r²SCAN predicts that KAg2PCl6 (R3) (+1% biaxial strain in the (0001) plane) (remark: doubtful) has a directional harmonic mean hole mass ⟨1/mh*⟩⁻¹ of 2.484 mₑ.
HSE06+D3(BJ) gives As4SeO7 (P-1, No. 2) a calculated minimum direct energy gap of 3.658 eV.
MEAM (force field) gives Fe4Co5 (I4/mmm, No. 139) a bulk modulus K of 208 GPa.
rSCAN predicts that Pb2Hf2ZrO8 (C2/m) has an onset of the high-absorption region (α ≥ 10/μm) of 4.358 eV, a power reflection coefficient at 589 nm of 14.11 %, a refractive index at 589 nm of 2.203, an Im(ñ) at 589 nm of 0.000, a refractive index at 193 nm of 2.487 and an Im(ñ) at 193 nm of 1.407.
PBEsol predicts that In3AlAs4 (P1, No. 1) has an atomic volume of 27 Å³/atom.
MS-B86bl predicts that wurtzite-derived zinc silicon nitride (applied [001]–[100] shear of +4.5%) has a directional harmonic mean hole mass ⟨1/mh*⟩⁻¹ of 1.181 mₑ.
HSE06 gives CaSn2Te3 (P-3m1, No. 164) (biaxially strained by +2% in the (0001) plane) a relative change in the (0001) interplanar spacing of -1.890 %.
MACE-MPA-0 (machine-learned potential) gives Ba3Ta2CrO9 (P-3m1, No. 164) (+2% axial strain along [0001] at fixed cross-section) a total energy per atom referenced to zero strain of 2.456 meV atom⁻¹ and a uniaxial normal stress (compression negative) of 2.789 GPa.
r²SCAN predicts that Ba2CaNbS6 (C2/m, No. 12) (pressure: 4 GPa) has a cell parameter a of 12.18 Å, a b-axis length of 6.558 Å, a c-axis lattice parameter of 7.469 Å, a ρ of 4.119 g/cm³, a mean nearest-neighbour distance of 2.570 Å and a shortest center-to-vertex distance in the S coordination polyhedron of 2.408 Å.
PBEsol predicts that Hf3FeRh2 (P4/mmm) (+1.2% biaxial strain in the (001) plane) has an atomic volume of 16 Å³/atom.
DD-RSH-CAM predicts that UBi2O6 (P-3m1, No. 164) has a calculated minimum direct energy gap of 3.575 eV.
TASK gives KMgBiBr6 (P312) (at 3 GPa) an electron effective mass m* of 1.01 mₑ.
r²SCAN+D3(BJ) gives Ga5As2Sb3 (R3m, No. 160) (biaxially strained by -0.75% in the (0001) plane) a N(E) within ~0.2 eV of EF of 0.021 states/eV per atom.
LDA predicts that Rh3Au (Cmmm, No. 65) has an atomic volume of 14 Å³/atom.
PBEsol gives Sc3Pd2Al3Ga (P-6, No. 174) a N(E) within ~0.2 eV of EF of 0.584 states/eV per atom.
WC predicts that Ga4GeSb2Te (Cm, No. 8) (remark: doubtful: it includes the strain energy of another functional's geometry) has an E − E(I-42m ordering) of 25.52 meV atom⁻¹.